When the neutral Rb vacancy (8-fold site) in orthorhombic rubidium arsenide Rb₂As₃ (No. 69) (supercell size: 30 atoms, chemical potential limit: Rb-rich) is calculated with r2SCAN+D4, the defect formation enthalpy ΔHf is 2.1 eV.

We ran HSE06 on the neutral Ir vacancy in orthorhombic IrCuAl₂ intermetallic (No. 67) (32-atom host supercell, chemical potentials taken from the elemental phases) (remark: doubtful: it includes the strain energy of another functional's geometry) and found that its defect formation enthalpy ΔHf is 4.1 eV.

When a neutral Mg-on-Zn antisite defect in tetragonal Ba₃Mg₄Zn₄ intermetallic (No. 121) (33-atom host supercell, chemical potentials taken from the elemental phases) is calculated with r²SCAN, the defect formation enthalpy ΔHf is 0.4 eV.

We ran AM05 on a neutral S vacancy (next to 3 Cd and 1 Mg) in Mg3Cd3S4Te2 (Pm) (24-atom cell, from the pure elements) (remark: doubtful: it includes the strain energy of another functional's geometry) and found that its defect formation enthalpy ΔHf is 2.7 eV.

We ran OFR2 on the neutral Ge vacancy in trigonal rhodium aluminum germanide RhAl₆Ge₂ (No. 157) (54-atom host supercell, chemical potentials taken from the elemental phases) (remark: doubtful: it includes the strain energy of another functional's geometry) and found that its defect formation enthalpy ΔHf is 1.1 eV.

When a neutral Ru self-interstitial in tetragonal La₉Ru₄In₅ intermetallic (No. 139) (36-atom host supercell, chemical potentials taken from the elemental phases) is calculated with MS-B86bl (remark: doubtful: it includes the strain energy of another functional's geometry), the defect formation enthalpy ΔHf is 0.9 eV.

When the neutral Ge vacancy in tetragonal magnesium rhodium zinc germanide MgRh₄Zn₂Ge (No. 123) (32-atom host supercell, chemical potentials taken from the elemental phases) is calculated with HSE06 (remark: doubtful: it includes the strain energy of another functional's geometry), the defect formation enthalpy ΔHf is 4.7 eV.

We ran LDA on a neutral Sc vacancy (next to 10 Sc and 2 Y) in YSc7 (Fm-3m) (32-atom cell, Y-rich) (remark: doubtful: it includes the strain energy of another functional's geometry) and found that its defect formation enthalpy ΔHf is 2.1 eV.